Simulation summary

| Compound | Space group | Method | Remark | Highest zone-center phonon [cm⁻¹] |
|---|---|---|---|---|
| Ga₄AlN₂As₃ | No. 160 | PET-OMAD-S (machine-learned potential) | without LO-TO splitting | 605 |
| Sr₂Ag₂PBi | No. 156 | DFT-PBEsol | without LO-TO splitting | 174 |